DFT results

| compound | functional | remark | result |
|---|---|---|---|
| Mg diffusion along the Σ3 (112)[1-10] symmetric tilt grain boundary in fcc Al | PBEsol | the same calculation in r2SCAN missed its lab check | energy difference between substitutional Mg and the most stable state of Mg there 0.00 eV; energy of the Mg–vacancy complex on Al sites above the most stable Mg configuration there 0.54 eV; ΔE_int for Mg (interstitial or interstitialcy, relative to the most stable Mg state there) 0.71 eV |
| Mg diffusion along a Σ9 symmetric tilt grain boundary in bcc Mo with (114) boundary plane and [11̄0] tilt axis | PBEsol | the same calculation in r2SCAN missed its lab check | energy difference between substitutional Mg and the most stable state of Mg there 0.00 eV; energy of the Mg–vacancy complex on Mo sites above the most stable Mg configuration there 1.36 eV; ΔE_int for Mg (interstitial or interstitialcy, relative to the most stable Mg state there) 1.43 eV |